With HSE06 hybrid DFT, we obtain for BiGaInCoLa (space group P-1, No. 2) (P-1 configuration) an electronic DOS in a window of about ±0.4 eV centered on the Fermi energy of 0.382 states/eV per atom. Calculations on Au8InSn2 (space group C2/m) (-2.25% biaxial strain in the (001) plane) with HISS yield an electronic DOS in a window of about ±0.4 eV centered on the Fermi energy of 0.272 states/eV per atom. Calculations on Sr4Ir4Ga2SiGe (space group I4mm) (+2.4% uniaxial strain along [100]) with vdW-DF-C09 yield an electronic DOS in a window of about ±0.4 eV centered on the Fermi energy of 0.480 states/eV per atom. Calculations on AuAg$_{3}$Ti$_{3}$ (space group Cmmm, No. 65) (-2.4% biaxial strain parallel to (010)) with MS-B86bl yield an electronic DOS in a window of about ±0.4 eV centered on the Fermi energy of 0.502 states/eV per atom, a spin polarization P close to the Fermi level of 11.62 % and a largest on-site spin moment of 0.670 μ_B. With BEEF-vdW, we obtain for ordered Ta$_{0.5}$Nb$_{0.5}$WCo$_{4}$ (space group P3m1, No. 156) an electronic DOS in a window of about ±0.4 eV centered on the Fermi energy of 1.587 states/eV per atom. With AM05, we obtain for Ga$_{2}$NiP$_{3}$ (space group Cm, No. 8) an electronic DOS in a window of about ±0.4 eV centered on the Fermi energy of 0.505 states/eV per atom. Calculations on TaO (space group I-4m2) with rSCAN yield an electronic DOS in a window of about ±0.4 eV centered on the Fermi energy of 0.611 states/eV per atom. With r2SCAN meta-GGA, we obtain for Al$_{6}$V$_{2}$Ta$_{3}$ (space group Cmmm, No. 65) an electronic DOS in a window of about ±0.4 eV centered on the Fermi energy of 0.584 states/eV per atom.